{"formula": "2H-WSe2", "case": "defect pair of oxygen on the selenium site and a selenium vacancy (OSe–VSe), 2H polytype, at the measured lattice, charge -1, Cs but nearly C3v symmetry, local vibrational mode: the 2nd highest of 3", "xc": "hybrid DFT (HSE06)", "vibrational frequency in the harmonic approximation [cm⁻¹]": 501}
{"formula": "Sc single atom on free-standing 1L 1T-PtSe2 with one V_Pt", "xc": "rev-vdW-DF2 on r2SCAN+rVV10 geometries", "remark": "not checked against measurements; may not be converged; the atom pulls one of the sheet's from its place; from below, a trap on the path costs more to leave; leaving the opening costs more", "activation energy for passing through the sheet from above, starting from the landing site [eV]": 3.92, "out-of-plane diffusion barrier across the sheet from the bottom side, from the landing site [eV]": 0.20}